[DFT-PBEsol] LiCuAl₂Se₂S₂ (C2), SL with (m, n) = (1, 1): harmonic mean of the directional hole effective masses = 0.676 m_0
[r2SCAN+D3(BJ)] CuAgC₄N₆ (C2/m), SL with (m, n) = (1, 1) (remark: doubtful): harmonic mean of the directional hole effective masses = 6.017 m_0
[DFT-PBEsol] MgMnMo₂O₈ (P2), SL with (m, n) = (1, 1): harmonic mean of the directional hole effective masses = 0.910 m_0, largest on-site spin moment = 4.111 μ_B
[DFT (LDA)] K₆OSeS (P3m1), SL with (m, n) = (1, 1): harmonic mean of the directional hole effective masses = 1.196 m_0, median ħω of optical transitions = 5.278 eV
[DFT-r2SCAN] MgAs₂ (I4₁22): harmonic mean of the directional hole effective masses = 0.325 m_0, Voigt–Reuss–Hill shear modulus = 20.59 GPa, Hill-averaged Young's modulus = 53.29 GPa, elastic stiffness coefficient c11 = 52.66 GPa, elastic stiffness coefficient c12 = 39.39 GPa, elastic stiffness coefficient c13 = 29.61 GPa
[DFT-PBEsol] AlGaTeSSe (Pc), SL with (m, n) = (2, 2): harmonic mean of the directional hole effective masses = 0.488 m_0
[optB86b-vdW] α-AgAlO₂ (remark: doubtful): harmonic mean of the directional hole effective masses = 1.179 m_0
[DFT-PBEsol] PbSnTeSe (Pc), SL with (m, n) = (2, 2) (remark: doubtful: the gap is so narrow that the bands may be inverted): harmonic mean of the directional hole effective masses = 0.322 m_0
[DFT-PBEsol] Zn2PN3 (Cmc21): harmonic mean of the directional hole effective masses = 0.835 m_0
[TASK] CaMg2Se3 (P-3m1): harmonic mean of the directional hole effective masses = 0.496 m_0
[DFT-r2SCAN] SrY₂Se₄ (P2/m): harmonic mean of the directional hole effective masses = 0.585 m_0
[DFT-r2SCAN] RbAlAsH (R3m) (remark: doubtful): harmonic mean of the directional hole effective masses = 0.489 m_0